Calculated properties

* Cs$_{2}$O, sheet: r2SCAN+rVV10 electron affinity 0.92 eV
* CeLi$_{2}$In (P4/mmm), +4.5% shear strain between [001] and [100]: r2SCAN (remark: doubtful) density of states within about 0.2 eV of the Fermi level 1.159 states/eV per atom
* InGa$_{7}$Se$_{5}$S$_{3}$ (P3m1), -4.5% biaxial strain in the (0001) plane: rev-vdW-DF2 calculated smallest direct gap 1.737 eV
* Ba$_{4}$Bi$_{2}$Se (I4/mmm): r2SCAN formation energy -1.36 eV/atom